Task: estimate the ωB97X-D3(BJ) result for the ligand-exchange pathway from Ti(CH3)2Cl2 + Al(CH3)3 to Ti(CH3)3Cl + Al(CH3)2Cl in the gas phase.
Answer: Ti–C internuclear separation for the new bond in the first-listed product 2.04 Å, first-product Mayer bond order for the newly created Ti–C bond 1.13, net atomic charge of Ti in the first product by Hirshfeld partitioning 0.52 e, length of the newly formed Al–Cl bond in the second product 2.11 Å, Mayer's bond order for the new aluminum-chlorine bond in the second-listed product 1.14 and Hirshfeld charge at the Al center of the second product 0.58 e

Task: estimate the ωB97X-D3(BJ) result for the gas-phase ligand exchange Ti(CH3)Cl3 + Al(C2H5)3 → Ti(C2H5)Cl3 + Al(C2H5)2(CH3).
Answer: Ti–C internuclear separation for the new bond in the first-listed product 2.01 Å, first-product Mayer bond order for the newly created Ti–C bond 1.14, net atomic charge of Ti in the first product by Hirshfeld partitioning 0.44 e, length of the newly formed Al–C bond in the second product 1.96 Å, Mayer's bond order for the new aluminum-carbon bond in the second-listed product 1.08 and Hirshfeld charge at the Al center of the second product 0.58 e